Simulation summary

We ran r²SCAN on K<sub>4</sub>Zr<sub>3</sub>V<sub>2</sub>O<sub>12</sub> (space group P-3m1) and found that its net magnetization is 0.10 μB/atom.

We ran PBEsol on siderite (FeCO3) (space group R-3c) (+3% uniaxial strain along [1-100]) and found that its net magnetization is 0.80 μB/atom.

We ran PBEsol on Mn3Co6Ga2Si (space group I4/mmm) (+0.5% biaxial strain in the (001) plane) and found that its net magnetization is 1.09 μB/atom.

We ran LDA on InCrBr3 (space group P21/c) (-1% biaxial strain in the (001) plane) and found that its net magnetization is 0.80 μB/atom.

When Sr2FeNbO6 (space group P4/mmm) is calculated with LAK, the net magnetization is 0.49 μB/atom.

When Ti2CrN3 (space group P-3m1) (+3% uniaxial strain along [0001]) is calculated with PBE, the net magnetization is 0.39 μB/atom.

We ran LDA on Mn<sub>2</sub>BiBr (space group P3m1) and found that its net magnetization is 0.00 μB/atom.

When trigonal VWS2Se2 (space group P3m1) is calculated with r²SCAN, the net magnetization is 0.15 μB/atom.

When Mn<sub>2</sub>GaAlGe<sub>2</sub> (space group P4mm) is calculated with PBE, the net magnetization is 0.59 μB/atom.

We ran r²SCAN on bcc Fe (space group Im-3m) and found that its net magnetization is 2.60 μB/atom. In the lab, it shows a saturation moment per atom of 2.2 μB (bcc, 0 K).

When a sheet of CrPS4 (+0.5% biaxial strain in its plane) is calculated with PBEsol, the net magnetization is 0.50 μB/atom.

When Sr<sub>2</sub>NiTeO<sub>6</sub> (space group I4/m) is calculated with WC (remark: not the ground state), the net magnetization is 0.20 μB/atom.

We ran WC on B2 MnPt (remark: not the ground state) and found that its net magnetization is 2.20 μB/atom.

When MnFeGa<sub>2</sub> (space group P4/mmm) is calculated with PBEsol, the net magnetization is 1.05 μB/atom.

When CaCoNiBi2 (space group I-4m2) is calculated with AM05, the net magnetization is 0.19 μB/atom.

We ran PBE+U on Sn2MnO4 (space group Fd-3m) and found that its net magnetization is 0.67 μB/atom.

When MoZr<sub>2</sub>Se<sub>6</sub> (space group C2/m) is calculated with rVV10 (remark: not the ground state), the net magnetization is 0.16 μB/atom.

We ran PBEsol on ordered MnTe<sub>0.5</sub>Se<sub>0.5</sub> (space group R-3m) and found that its net magnetization is 0.00 μB/atom.

We ran PBEsol on CrNbO4 (space group I-4m2) (+2% biaxial strain in the (001) plane) and found that its net magnetization is 0.49 μB/atom.

When hexagonal ReTa3S8 (space group P-6m2) (at 1.5 GPa) is calculated with PBE+D3(BJ), the net magnetization is 0.02 μB/atom.

We ran PW91 on SrMnBi<sub>2</sub> (space group I-4m2) and found that its net magnetization is 0.00 μB/atom.

When Mn<sub>2</sub>ZnCoGe<sub>2</sub> (space group P-6m2) is calculated with PBEsol, the net magnetization is 0.91 μB/atom.

When CoNi (space group P4/mmm) (+1.5% biaxial strain in the (001) plane) is calculated with r²SCAN, the net magnetization is 1.26 μB/atom. Experimentally, unstrained CoNi (Fm-3m) has a saturation moment per atom of 1.2 μB (extrapolated to 0 K and infinite field, magnetic induction).

When VSSe (space group P3m1) is calculated with r²SCAN (remark: doubtful), the net magnetization is 0.30 μB/atom.